Computed values

Crystal, Symmetry, Theory, Mean atomic volume [Å3/atom]
TaNSe, #12, r2SCAN meta-GGA, 20.4
TiBiS2, P-6m2, r2SCAN meta-GGA, 21.9